DFT results

- single adatom of Mg at a step of type A (square microfacet) on Pd(111): RPBE (remark: the slab's magnetism may be an artefact) energy at the lower step edge relative to the terrace -0.763 eV
- single adatom of Hf at a step of type A (square microfacet) on Ag(111): DFT-PBEsol (remark: the adatom is metastable, as it's lower once it enters or rearranges the surface) energy at the lower step edge relative to the terrace -1.090 eV
- one Hf adatom at the triangular-microfaceted B step of the Ti(0001) surface: RPBE (remark: the adatom is metastable, as it's lower once it enters or rearranges the surface) energy at the lower step edge relative to the terrace -0.913 eV
- single Hf atom adsorbed at a close-packed step of Rh(100): DFT-PBEsol energy at the lower step edge relative to the terrace -0.536 eV
- lone gold adatom at a close-packed Au(100) step: RPBE energy at the lower step edge relative to the terrace -0.054 eV
- single Mn atom adsorbed at a close-packed step of Ta(110): DFT-PBEsol (remark: functionals disagree on its spin) energy at the lower step edge relative to the terrace -0.743 eV
- one Cr adatom at the triangular-microfaceted B step of the Al(111) surface: r²SCAN+rVV10 (remark: the adatom is metastable, as it's lower once it enters or rearranges the surface) energy at the lower step edge relative to the terrace -0.901 eV